Computed values

- ordered GdCoSi₁.₅Ge₁.₅ in No. 5: MACE-MPA-0 (machine-learned potential) bulk modulus B 125 GPa
- C15 TaV₂ in No. 227, -1.6% isotropic strain within the (111) plane: r2SCAN lowest zone-center optical phonon frequency (negative if imaginary) 158.2 cm^-1
- ordered GaAlTe₁.₅S₁.₅ in No. 8: rVV10 lowest zone-center optical phonon frequency (negative if imaginary) 30.36 cm^-1
- LaZrCo₂Si₂ in No. 164, -3% biaxial strain parallel to (0001), zero out-of-plane strain: PBEsol (remark: without LO-TO splitting) ω_max(Γ) 379 cm^-1
- Cu2InGaO4 in Pnnm: PBEsol shear modulus (VRH average) 47.68 GPa, Young's modulus (Voigt–Reuss–Hill average) 129.2 GPa, Poisson's ratio (Hill) 0.355, polycrystalline longitudinal sound velocity 5.769 km s⁻¹, speed of sound (shear waves, polycrystal) 2.734 km s⁻¹
- BaCaGa in No. 107: PET-OMAD-S (machine-learned potential) single-crystal elastic constant C44 14.27 GPa, Poisson's ratio (Hill) 0.241, polycrystalline longitudinal sound velocity 3.035 km s⁻¹, speed of sound (shear waves, polycrystal) 1.772 km s⁻¹, θD from elastic constants 180.4 K
- ZrPd in No. 129: HSE06 bulk modulus B 132 GPa
- CaRhSi in No. 129: PBEsol density of states N(E) averaged over approximately EF ± 0.2 eV 0.481 states/eV per atom, shear modulus (VRH average) 51.44 GPa, Young's modulus (Voigt–Reuss–Hill average) 126.4 GPa, single-crystal elastic constant C11 179.4 GPa, single-crystal elastic constant C12 72.23 GPa, single-crystal elastic constant C13 45.88 GPa
- ordered Cd₀.₂₅Zn₀.₇₅S₀.₇₅Te₀.₂₅ in No. 156, uniaxial strain ∥ [1-100]: -0.75%: Stillinger-Weber (force field) elastic strain energy 0.521 meV atom⁻¹, longitudinal stress in uniaxial tension (+) or compression (−) -0.942 GPa
- ScAl₅N₆ in No. 115: PBEsol V/N 11 Å³/atom
- KLu₂F₇ in No. 65: HSE06 calculated band-gap energy 8.6 eV
- Sc₂SbTe in No. 166: PET-OMat-S (machine-learned potential) V/N 26 Å³/atom
- BaZn₄GeSi₂ in No. 123: SG4 heat of formation -0.2 eV per atom
- PtGaGe in No. 216: PBEsol (remark: doubtful: two programs disagree under PBEsol) total EPC strength λ 0.569
- PbNbNO2 in I4cm: RPA@r2SCAN heat of formation -1.6 eV per atom
- ordered Mo₀.₅W₀.₅ in No. 38: MS-B86bl (remark: doubtful) density of states N(E) averaged over approximately EF ± 0.2 eV 0.477 states/eV per atom